Simulation summary

crystal, symmetry, method, maximum atom-resolved spin moment [μ_B]
Pr2NiTiO6, "Fm-3m, no. 225", PBEsol, 2.030